Simulation summary

1. LiCo3O6 [C2/m]: DFT (r2SCAN) formation energy from the elements -1.35 eV/atom
2. orthorhombic BeSc₃Si₃ [Imm2]: DFT (r2SCAN) formation energy from the elements -0.71 eV/atom